Simulation summary

Q: What does r2SCAN+U+rVV10 give for Li₂MnNpCl₈ [P2/m]?
A: The d_NN(Li–Cl) is 2.42 Å, the d_NN(Mn–Cl) is 2.45 Å and the d_NN(Np–Cl) is 2.58 Å.